Formula, Symmetry, Case, Functional, Remark, Result
ordered ZnTe0.8Se0.2(121) slab, "I-4, tetragonal", -, r²SCAN+rVV10, -, specific surface energy 0.61 J/m^2
Pb8Ti7ReO24, Pm-3m, -, hybrid DFT (HSE06), -, net spin moment 0.00 μB per atom
Zr9O2N4, P-3c1, (01-13) surface, DFT-PBEsol, -, specific surface energy 2.19 J/m^2
Ti3PbO7, "P21/m, monoclinic", -, G0W0@r²SCAN (with r²SCAN's spin-orbit coupling added), -, calculated minimum direct band gap (G0W0+SOC) 4.08 eV; calculated difference between the direct and fundamental band gaps (G0W0+SOC) 0.37 eV
Ga2Sr3O6(100) slab, "P21/c, monoclinic", -, DFT (r2SCAN), -, specific surface energy 0.56 J/m^2
Ca2BeAsP, Cmc21, -, r²SCAN+rVV10, -, calculated bandgap energy 0.00 eV
CrTi2B6, "P6/mmm, hexagonal", -, DFT (r2SCAN), -, energy above the lowest-energy combination of other phases 13 meV/atom; total density of states (TDOS) at EF 0.24 per eV per atom
Sr7MgAl12O24Se2, R3m, (01-12) surface, DFT (r2SCAN), may be polar, specific surface energy 1.32 J/m^2